- Cu3Ge15O26 [Pm, monoclinic]: r2SCAN formation enthalpy -1.56 eV/atom
- BaCa2Bi3 [Cmmm, orthorhombic]: r2SCAN V_zz(Bi) 108.00 10²¹ V/m², field-gradient asymmetry (V_xx − V_yy)/V_zz at the Bi nucleus 0.03, highest pure quadrupole resonance frequency of bismuth-209 183.7 MHz
- CdGa2SnP4 [I-4, tetragonal], temperature: 300, mass of: Sn, mass: 28.1: Boltzmann equation in PET-MAD, on a structure that the potential relaxed and DFT didn't, with Sn's mass set to 28.1 proportion of lattice thermal conductivity due to intermode tunnelling at room temperature (Boltzmann transport, ML interatomic potential, modified mass for one element) 0.37 %, four-phonon scattering fraction for heat-carrying phonons at room temperature (BTE, MLIP, one element's mass changed) 12.8 %, mean free path Λ_50 at which the normalized cumulative κ_lat reaches 0.5 (BTE with an ML potential, one element's mass modified, T = 300 K) 379.9 nm, lattice thermal conductivity along the a axis at room temperature from the Boltzmann transport equation using a machine learning interatomic potential, with the mass of one element altered 18.75 W m⁻¹ K⁻¹, BTE-calculated LTC along the b axis at room temperature using a machine-learned force field with one element assigned a different mass 18.75 W m⁻¹ K⁻¹, c-axis κ_L at room temperature (MLIP, phonon BTE, one element's mass modified) 15.86 W m⁻¹ K⁻¹
- Zn3Ga3N5 [P2/m, monoclinic], (001) facet: r2SCAN surface energy per unit area 0.51 J m⁻²
- DyMgNi4 [F-43m, cubic]: r2SCAN, from the optical spectrum Drude plasma energy ħω_p 3.71 eV
- GeIrSe [Pbca, orthorhombic]: r2SCAN+rVV10 atomic volume 17.7 Å³ per atom
- LiGaAl2SnAs4 [P3m1, trigonal]: r2SCAN crystallographic density D_x 4.31 g/cm^3, cohesive energy 3.41 eV/atom
- Na6Cu3Ti2GeO12 [Pc, monoclinic]: r2SCAN+U crystallographic density D_x 3.51 g/cm^3, decomposition energy (negative if stable) 97 meV atom⁻¹
- ThNiSn [Pnma, orthorhombic]: r2SCAN crystallographic density D_x 10.35 g/cm^3, decomposition energy (negative if stable) 145 meV atom⁻¹, cohesive energy 5.21 eV/atom, total DOS at the Fermi energy 0.36 per eV per atom
- CsDySb2TeSe4 [Pnma, orthorhombic], (001) facet: r2SCAN+rVV10 surface energy per unit area 0.28 J m⁻²
- Sr2Cd17 [R-3m, rhombohedral]: r2SCAN, for the best-conducting or the mean polarisation lowest plasmon excitation energy (polarization-averaged or polarized along the best-conducting direction) 8.46 eV
- ScTi2B2N2 [P6_3/mmc, hexagonal]: r2SCAN modulus of rigidity 211 GPa, Young's modulus (Y) 496 GPa